At the DFT (PBEsol) level, ZnIn2S2Te2 (P1) shows a calculated energy gap of 0.87 eV.
According to r2SCAN meta-GGA, ordered LaSn1.5Si0.5Sb (Fmmm) has a calculated energy gap of 0.00 eV.
According to HSE06 hybrid DFT, YWN3 (P21/m) has a calculated energy gap of 2.34 eV.
According to DFT (PBEsol), Pt3GeSi2 (C222) has a calculated energy gap of 0.00 eV.
At the WC level, Pb3O4 (Pbam) shows a calculated energy gap of 1.02 eV. In experiments on Pb3O4 (red lead, P42/mbc), the band gap is 2.25 eV.
At the DFT-LDA level, TaAsO5 (P4/nmm) shows a calculated energy gap of 3.86 eV.
According to DD-RSH-CAM, K2SnH6 (P-3m1) has a calculated energy gap of 3.15 eV.
At the HSE06 hybrid DFT level, Ta2ZrN3 (P-62c) shows a calculated energy gap of 0.00 eV.
At the SCAN level, SiC (Imm2) (pressure: 16 GPa) shows a calculated energy gap of 0.38 eV. Measurements on SiC (4H, P63mc) at ambient pressure find a band gap of 3.25 eV (300 K).
At the PBEsol+DMFT level, CoPt8 (I4/mmm) ((001) plane strained biaxially by +0.75%) shows a calculated energy gap of 0.00 eV.
According to HSE06 hybrid DFT, Ti2TaGe6 (C222) has a calculated energy gap of 0.00 eV.
According to HSE06 hybrid DFT, CsKTiF6 (P312) has a calculated energy gap of 7.23 eV.
At the RS-DDH level, Ca4LaB3O10 (Cm) (pressure: 7.5 GPa) shows a calculated energy gap of 7.80 eV.
According to HSE06 hybrid DFT, Co4AgRuAl4 (P2/m) has a calculated energy gap of 0.00 eV.
According to HSE06 hybrid DFT, CuPt-ordered InAlP2 (R3m) (-1% biaxial strain in the (0001) plane) has a calculated energy gap of 1.97 eV. In the lab, Al0.5In0.5P (alloy, F-43m) shows a smallest direct gap of 2.61 eV (film, 6e+17 carriers per cm³, p-type cladding layer in laser structure, photoreflectance).
At the r²SCAN+D3(BJ) level, TiBr3 (R-3) shows a calculated energy gap of 0.49 eV.
According to HSE06 hybrid DFT, AgCu2SbTe4 (I-42m) ((110) plane strained biaxially by -1.5%) (remark: doubtful) has a calculated energy gap of 0.33 eV.
At the HSE06 hybrid DFT level, CuAlSiSe4 (I-4) shows a calculated energy gap of 3.01 eV.
According to HSE06 hybrid DFT, zinc-blende CdS (F-43m) has a calculated energy gap of 1.91 eV. In the lab, it shows a band gap of 2.5 eV (cubic, direct).
At the HISS level, BaAuO2 (P63/mmc) shows a calculated energy gap of 0.00 eV.
At the GW (G₀W₀@r²SCAN) level, GaAl4Sb3As2 (R3m) shows a calculated energy gap of 0.91 eV.
At the HSE06 hybrid DFT level, NiAs-type AuSn (uniaxial [1-100] strain of +3%, laterally clamped) shows a calculated energy gap of 0.00 eV. Experimentally, unstrained AuSn (B8_1, P63/mmc) has a band gap of 0 eV (a metal, no gap).
According to HSE06 hybrid DFT, ordered K0.5Na0.5SrBr3 (R3) has a calculated energy gap of 5.67 eV.
At the HSE06 hybrid DFT level, MgGeSe2 (R-3m) shows a calculated energy gap of 1.21 eV.